DFT results

1. tetragonal Co₂NiSi (I4̄m2, no. 119), double counting: fixed, bands: r2scan, kelvin: 600: r2SCAN+DMFT at 600 K with a fixed double counting, paramagnetic computed paramagnetic-phase band gap from dynamical mean-field theory 0.0 eV, DMFT long-time local moment along one axis in the paramagnetic state, maximum over sites 0.60 μ_B, maximum DMFT instantaneous local moment √⟨m_z²⟩ 1.47 μ_B
2. VMnC (P4/mmm), double counting: fixed, bands: r2scan, kelvin: 600: r2SCAN+DMFT at 600 K with a fixed double counting, paramagnetic computed paramagnetic-phase band gap from dynamical mean-field theory 0.0 eV, DMFT long-time local moment along one axis in the paramagnetic state, maximum over sites 2.32 μ_B, maximum DMFT instantaneous local moment √⟨m_z²⟩ 2.92 μ_B
3. rhombohedral FeRu (R3̄m, no. 166), double counting: fixed, bands: r2scan, kelvin: 600: r2SCAN+DMFT at 600 K with a fixed double counting, paramagnetic computed paramagnetic-phase band gap from dynamical mean-field theory 0.0 eV
4. trigonal Na₂CoN (P3̄m1, no. 164), double counting: fixed, bands: r2scan, kelvin: 600: r2SCAN+DMFT at 600 K with a fixed double counting, paramagnetic computed paramagnetic-phase band gap from dynamical mean-field theory 0.0 eV, DMFT long-time local moment along one axis in the paramagnetic state, maximum over sites 1.10 μ_B, maximum DMFT instantaneous local moment √⟨m_z²⟩ 1.62 μ_B